DFT results

Q: What does ωB97M-V/SMD//B3LYP-D4 give for the second saddle point along the reaction coordinate for Ge–Si cleavage by OH⁻ in water (SiGe modeled as a Ge(SiH3)(OH)2-SiH3 cluster) (2 further explicit waters, etchant at 1 mol/L, associative path; at this point: Ge-Si breaks)?
A: The Ge(central)–Si(leaving) Wiberg index is 0.14, the IAO-derived charge of the germanium center is 1.28 e and the IAO partial charge of the leaving silicon atom is -0.29 e.